Formula, Symmetry, Case, Theory, Result
TlAlCl2F4, C2/m, -, DFT (PBEsol), volume 16.2 Å^3/atom
ordered Mg0.2Hg0.8Se0.4Te0.6, R3m, using the CdHg4Se2Te3 cell parameters, MACE-MPA-0 (machine-learned potential), lowest optical phonon frequency at Γ (imaginary shown as negative) 17.54 cm⁻¹